| formula | case | method | remark | solution energy (taking up bixbyite Sc2O3 and giving off monoclinic HfO2) [eV per Sc] | doping-induced change in vacuum-level offset (absolute value) [eV] |
|---|---|---|---|---|---|
| a free-standing (101) film of 6 cation layers cut from tetragonal (P42/nmc) HfO2 | indexed on a 3.6 × 3.6 × 5.2 Å cell, bare, doped with 2 Sc for Hf and 1 O vacancy per 45 Å² cell, dopants in the middle layers | PBEsol on r2SCAN+rVV10 geometries | not checked against measurements; includes the doped film's leaving its phase | -0.204 | 0.20 |